LiCNS (space group #186) / PET-MAD-S 1.6 (machine-learned potential) (remark: without LO-TO splitting) / highest optical phonon frequency at Γ: 2136 cm⁻¹
rock-salt TiN (space group Fm-3m), +1.6% biaxial strain in the (111) plane / DFT-PBEsol / unit-cell edge length a: 4.236 Å / ρ: 5.410 g/cc / average nearest-neighbor distance: 2.118 Å / min. Ti–1NN distance: 2.118 Å / longest Ti bond length in the first coordination shell: 2.118 Å / (111) out-of-plane strain: -1.107 % [observed: unstrained TiN (Fm-3m): a = 4.244 Å; unstrained TiN (cubic (fcc), Fm-3m): density 5.4 g/cm³]
Ti2Si3C5 (space group R3m), +2.4% biaxial strain in the (0001) plane / DFT (r2SCAN) / mean atomic volume: 12 Å3/atom
Ag2PbAsI (space group #156), biaxially strained by +1.5% in the (0001) plane / DFT-PBEsol (remark: without LO-TO splitting) / highest optical phonon frequency at Γ: 193 cm⁻¹